Cd3PI3 (No. 6), As substituting for P, 1-in-4 replacement by DFT-HSE06 -> calculated widest gap near the Fermi level 2.075 eV, calculated gap between filled and empty levels 2.075 eV